Computed values

| compound | symmetry | system | method | remark | result | measured |
|---|---|---|---|---|---|---|
| As2 Nb1 O8 Ta1 | Pm | - | PBEsol | - | density 6.021 g/cm³; mean distance to the nearest neighbour 1.903 Å; lattice constant a 4.571 Å; lattice constant b 3.106 Å; lattice constant c 10.71 Å; β of the conventional cell 90.45 ° | - |
| Co10 Cr1 Cu4 Sn5 | R-3m | - | PBE | - | volume 13.2 Å³/atom | - |
| Au10 Ba1 Sr1 | P6/mmm | - | LDA | doubtful: it includes the strain energy of another functional's geometry | formation energy -0.44 eV/atom | - |
| B2 Fe1 Pd1 | Pmc21 | - | SevenNet-l3i5 (machine-learned potential) | doubtful: it relaxed to a cell whose proportions differ from the given one's by over 8% | bulk modulus 217 GPa | - |
| vacancy-ordered double perovskite Cs2SnBr6 | Fm-3m | - | r2SCAN | - | density 4.330 g/cm³; mean distance to the nearest neighbour 2.909 Å; lattice constant a 10.98 Å; mean distance from the Br site to its first shell of neighbours 2.630 Å | a = 10.79 Å (J1_1 (K2PtCl6 type), diffraction) |
| Nb1 W1 | Cmmm | - | RPBE | - | volume 17.2 Å³/atom | - |
| F2 O9 Pb2 Ti4 | C2/m | +2.25% shear strain between [010] and [100] | PET-OMAD-S (machine-learned potential) | - | energy relative to the unstrained cell 1.041 meV/atom; shear stress 1.202 GPa | - |
| Mo2 Nb1 O10 V1 | P4mm | - | LAK | - | largest spin moment on one atom 0.852 μB | - |
| Hf2TaS3Te3 | Cm | - | vdW-DF | - | density of states within about 0.2 eV of the Fermi level 0.481 states/eV per atom | - |
| lithium tetrafluoroaluminate | R-3m | - | PBE | - | density 3.085 g/cm³; mean distance to the nearest neighbour 1.960 Å; lattice constant a 3.586 Å; mean distance from the Al site to its 2 nearest neighbours 1.766 Å | - |
| Bi1 Ca4 Sn1 | P4mm | - | WC | - | density of states within about 0.2 eV of the Fermi level 0.753 states/eV per atom | - |
| Mo1 Te8 W3 | P-6m2 | +1.5% biaxial strain in the (0001) plane | HSE06@PBE | - | calculated smallest direct gap 1.305 eV | - |
| S7 Se1 Sn3 Zr1 | - | ultrathin sheet | HSE03 | - | ionization energy 7.02 eV | - |
| zinc-blende SiGe | F-43m | - | HSE06 | - | calculated smallest direct gap 2.178 eV | - |
| Al3 Ga3 N8 Sc2 | Pm | - | PET-OMAD-S (machine-learned potential) | - | formation energy -1.18 eV/atom | - |
| Cd2 Mg1 S2 Se1 | P3m1 | - | SevenNet-l3i5 (machine-learned potential) | - | volume 26.4 Å³/atom | - |
| InTe | - | sheet | GLLB-SC | - | hole mass (harmonic mean over directions) 2.445 m_e | - |
| WMo3S3Se5 | P3m1 | - | HSE06@PBE | - | calculated band gap 1.08 eV | - |
| Au1 In2 Sb1 Sn2 | R3m | +1.2% biaxial strain in the (0001) plane | r2SCAN | doubtful | energy relative to the unstrained cell 1.795 meV/atom | - |
| Mo3 S6 Se2 W1 | Pmm2 | - | PBE+rVV10L | - | hole mass (harmonic mean over directions) 0.802 m_e | - |
| pyrite-type PdS2 | Pa-3 | - | PBE | - | density of states within about 0.4 eV of the Fermi level 0.561 states/eV per atom | - |
| vanadium monoselenide | Fm-3m | started as rocksalt | LDA | not the ground state | density of states within about 0.2 eV of the Fermi level 1.607 states/eV per atom; mean Fermi velocity 1.997 10⁵ m/s; spin polarisation near the Fermi level 83.11 %; largest spin moment on one atom 2.631 μB | - |
| Pb2 S1 Te1 | P4/mmm | - | PBEsol | - | lattice constant a 4.390 Å; lattice constant c 6.212 Å; density 7.964 g/cm³; mean distance to the nearest neighbour 3.104 Å | - |
| Cd1 Hg1 Te5 Zn3 | Cm | +3% uniaxial strain along [001] | HSE06@PBE | - | calculated smallest direct gap 1.349 eV | - |